Calculations on Cu₂ZnTiS₂Se₂ in Fmm2, no. 42 with HSE yield a lattice constant a of 7.771 Å, a lattice constant b of 7.816 Å, a lattice constant c of 10.91 Å, a density of 4.634 g/cm³ and a mean distance to the nearest neighbour of 2.330 Å.
With GGA-PBEsol, we obtain for BaTl$_2$Te$_4$ in P4/nbm an elastic constant C44 of 4.81 GPa, a Poisson's ratio (Hill average) of 0.327, a longitudinal speed of sound in a polycrystal of 2.153 km/s, a transverse speed of sound in a polycrystal of 1.092 km/s and an elastic Debye temperature of 109.8 K.